Simulation summary

- Ti4In(010) surface (space group #71), 5.8 Å slab: r2SCAN+SOC density of states within about 0.2 eV of the Fermi energy 1.624 states/eV per atom
- LaYAgCu(110) surface (space group #216), 12.7 Å slab: r²SCAN density of states within about 0.2 eV of the Fermi energy 0.850 states/eV per atom
- BaPt2InSn(010) surface (space group #11), 7.0 Å slab: WC density of states within about 0.2 eV of the Fermi energy 0.560 states/eV per atom
- Sc3CF3 (space group #148), freestanding sheet, 1-layer slab: optB88-vdW density of states within about 0.2 eV of the Fermi energy 0.426 states/eV per atom
- Mn3Pt(111) surface (space group #221), 8.3 Å slab: mBEEF density of states within about 0.2 eV of the Fermi energy 0.983 states/eV per atom, degree of spin polarisation around EF 13.15 %, maximum atom-resolved spin moment 3.438 μB
- BaFeRhAs2(100) surface (space group #119), 7.9 Å slab: r²SCAN density of states within about 0.2 eV of the Fermi energy 0.480 states/eV per atom, degree of spin polarisation around EF 36.10 %, maximum atom-resolved spin moment 2.661 μB
- CaMgPt2Al(100) surface (space group #119), 10.2 Å slab: r²SCAN (remark: doubtful) density of states within about 0.2 eV of the Fermi energy 0.383 states/eV per atom
- Ti3Pt2PdZn2Al(010) surface (space group #38), 12.8 Å slab: r2SCAN+SOC density of states within about 0.2 eV of the Fermi energy 0.794 states/eV per atom
- LaAuZn2Si (space group Imm2), (010) surface, 12.7 Å film: GGA-PBEsol density of states within about 0.2 eV of the Fermi energy 0.443 states/eV per atom
- In3Sb2 (space group P-3m1): MGGAC density of states within about 0.2 eV of the Fermi energy 0.340 states/eV per atom
- TiPt2Al, (110)-oriented slab, approximately 8 Å thick, with Sn on the outermost Al sites: GGA-PBEsol density of states within about 0.2 eV of the Fermi energy 0.861 states/eV per atom
- FeCo3Ni2(11-20) surface (space group #156), 4.9 Å slab: r²SCAN density of states within about 0.2 eV of the Fermi energy 0.764 states/eV per atom, degree of spin polarisation around EF -57.17 %, maximum atom-resolved spin moment 3.255 μB